Simulation summary

La1 Ni1 O4 (space group No. 2), +1% uniaxial strain along [001]
functional: PET-OMat-S (machine-learned potential)
remark: without LO-TO splitting
top optical phonon: 818 cm⁻¹